First-principles data

Crystal & Symmetry & Theory & Computed band gap [eV] \\
\hline
Mo2Li6O9 & R-3m & DFT-r2SCAN & 2.92 \\
TiAs2S5 & C2 & r²SCAN+rVV10 & 0.60 \\
Cd2Cs3F7 & P21/m & DFT-HSE06 & 6.21 \\
K4BaS3 & P63/mmc & DFT-HSE06 & 3.25 \\